{"compound": "Ba2BN2H", "space_group": "Pnma", "method": "r²SCAN shifted to the HSE06 gap", "photon energy hν at the 1 per micron onset of direct absorption [eV]": 3.81, "calculated E_onset − Eg [eV]": 0.39, "photon energy hν at the 10 per micron onset of direct absorption [eV]": 3.93, "direct absorption coefficient at 589 nm [per μm]": 0.00, "ideal solar cell efficiency for a 0.5 μm thick absorber with direct absorption only [%]": 0.3}
{"compound": "La2OS2", "space_group": "Pnma", "method": "r²SCAN shifted to the HSE06 gap", "photon energy hν at the 1 per micron onset of direct absorption [eV]": 3.53, "calculated E_onset − Eg [eV]": 0.45, "photon energy hν at the 10 per micron onset of direct absorption [eV]": 3.86, "direct absorption coefficient at 589 nm [per μm]": 0.00, "ideal solar cell efficiency for a 0.5 μm thick absorber with direct absorption only [%]": 1.5}
{"compound": "KNaEuNbO5", "space_group": "P4/nmm", "method": "r²SCAN shifted to the HSE06 gap", "photon energy hν at the 1 per micron onset of direct absorption [eV]": 3.60, "calculated E_onset − Eg [eV]": 0.06, "photon energy hν at the 10 per micron onset of direct absorption [eV]": 4.43, "direct absorption coefficient at 589 nm [per μm]": 0.00, "ideal solar cell efficiency for a 0.5 μm thick absorber with direct absorption only [%]": 0.8}
{"compound": "Dy2Te4O11", "space_group": "C2/c", "method": "r²SCAN shifted to the HSE06 gap", "remark": "4f levels left out", "photon energy hν at the 1 per micron onset of direct absorption [eV]": 4.74, "calculated E_onset − Eg [eV]": 0.12, "photon energy hν at the 10 per micron onset of direct absorption [eV]": 4.85, "direct absorption coefficient at 589 nm [per μm]": 0.00, "ideal solar cell efficiency for a 0.5 μm thick absorber with direct absorption only [%]": 0.0}
{"compound": "BaZn2Si2O7", "space_group": "Cmcm", "method": "r²SCAN shifted to the HSE06 gap", "photon energy hν at the 1 per micron onset of direct absorption [eV]": 5.98, "calculated E_onset − Eg [eV]": 0.71, "photon energy hν at the 10 per micron onset of direct absorption [eV]": 6.77, "direct absorption coefficient at 589 nm [per μm]": 0.00, "ideal solar cell efficiency for a 0.5 μm thick absorber with direct absorption only [%]": 0.0}
{"compound": "NH4SbCl6", "space_group": "C2/c", "method": "r²SCAN+rVV10 shifted to the HSE06 gap", "photon energy hν at the 1 per micron onset of direct absorption [eV]": 3.51, "calculated E_onset − Eg [eV]": 0.11, "photon energy hν at the 10 per micron onset of direct absorption [eV]": 3.76, "direct absorption coefficient at 589 nm [per μm]": 0.00, "ideal solar cell efficiency for a 0.5 μm thick absorber with direct absorption only [%]": 1.2}
{"compound": "RbHoSe2", "space_group": "R-3m", "method": "r²SCAN+rVV10 shifted to the HSE06 gap", "remark": "4f levels left out", "photon energy hν at the 1 per micron onset of direct absorption [eV]": 3.60, "calculated E_onset − Eg [eV]": 0.89, "photon energy hν at the 10 per micron onset of direct absorption [eV]": 3.66, "direct absorption coefficient at 589 nm [per μm]": 0.00, "ideal solar cell efficiency for a 0.5 μm thick absorber with direct absorption only [%]": 0.6}
{"compound": "LiHgAsCl6", "space_group": "C2", "method": "r²SCAN+rVV10 shifted to the HSE06 gap", "photon energy hν at the 1 per micron onset of direct absorption [eV]": 3.49, "calculated E_onset − Eg [eV]": 0.14, "photon energy hν at the 10 per micron onset of direct absorption [eV]": 3.91, "direct absorption coefficient at 589 nm [per μm]": 0.00, "ideal solar cell efficiency for a 0.5 μm thick absorber with direct absorption only [%]": 1.2}
{"compound": "C6H16Br2GeP2", "space_group": "C2/c", "method": "r²SCAN+rVV10 shifted to the HSE06 gap", "photon energy hν at the 1 per micron onset of direct absorption [eV]": 4.33, "calculated E_onset − Eg [eV]": 0.02, "photon energy hν at the 10 per micron onset of direct absorption [eV]": 4.43, "direct absorption coefficient at 589 nm [per μm]": 0.00, "ideal solar cell efficiency for a 0.5 μm thick absorber with direct absorption only [%]": 0.0}
{"compound": "Fr2KZrOF5", "space_group": "I4mm", "method": "r²SCAN shifted to the HSE06 gap", "photon energy hν at the 1 per micron onset of direct absorption [eV]": 6.44, "calculated E_onset − Eg [eV]": 0.23, "photon energy hν at the 10 per micron onset of direct absorption [eV]": 7.32, "direct absorption coefficient at 589 nm [per μm]": 0.00, "ideal solar cell efficiency for a 0.5 μm thick absorber with direct absorption only [%]": 0.0}
{"compound": "YTiBO5", "space_group": "C2/c", "method": "r²SCAN shifted to the HSE06 gap", "photon energy hν at the 1 per micron onset of direct absorption [eV]": 4.49, "calculated E_onset − Eg [eV]": 0.12, "photon energy hν at the 10 per micron onset of direct absorption [eV]": 4.81, "direct absorption coefficient at 589 nm [per μm]": 0.00, "ideal solar cell efficiency for a 0.5 μm thick absorber with direct absorption only [%]": 0.0}
{"compound": "Na2ZnCoF6", "space_group": "P21/c", "method": "r²SCAN+U shifted to the HSE06 gap", "photon energy hν at the 1 per micron onset of direct absorption [eV]": 6.74, "calculated E_onset − Eg [eV]": 1.72, "photon energy hν at the 10 per micron onset of direct absorption [eV]": 7.87, "direct absorption coefficient at 589 nm [per μm]": 0.00, "ideal solar cell efficiency for a 0.5 μm thick absorber with direct absorption only [%]": 0.0}